Calculated properties

Calculations on a Zn atom (bonded to 4 O at 1.93 to 2.05 Å) in amorphous In-Zn-O with In:Zn = 1:2 (non-defective cell, melt-quench realization 4) with r2SCAN with semicore states (remark: such values missed their lab check; a learned potential made the glass) yield a quadrupole coupling C_Q of ⁶⁷Zn of -21.9 MHz.

With RPBE on rescaled rev-vdW-DF2 geometries, we obtain for the CoSi(100) slab with one Zr atom substituted at the Co site 0.9 Å below its Co/Si-terminated surface (zirconium relaxes away from the ideal site) (remark: the same calculation in rev-vdW-DF2 missed its lab check on pure metals; run without spin, though it may be magnetic; a host atom moved far off its site) a segregation energy (from the like site 4.3 Å deep, negative if this site is favored) of -2.85 eV.

Calculations on the band of the rock of CH2 bonded to C and two Mo (mixed with the twist of CH2 bonded to C and two Mo; one mode per cell) at the reacting site after the step Et* → CH2=CH2* + H* (earlier: Et is adsorbed alone) on bare Mo(110) (1.1 nm² cell) with r2SCAN+rVV10 (remark: not checked against measurements; the product may have lower forms) yield an infrared intensity (per cell, field normal to the surface) of 0.1 km/mol.

Calculations on gaseous Rh(CO)3 (name: tricarbonylrhodium) with G0W0@ωB97X-D3(BJ)//ωB97X-D3(BJ) (remark: not checked against measurements) yield a binding energy of occupied level 13 (counted from the highest, with levels of like energy grouped) of 16.9 eV, a binding energy of occupied level 14 (counted from the highest, with levels of like energy grouped) of 19.3 eV, a binding energy of occupied level 15 (counted from the highest, with levels of like energy grouped) of 19.6 eV and a binding energy of occupied level 16 (counted from the highest, with levels of like energy grouped) of 35.2 eV.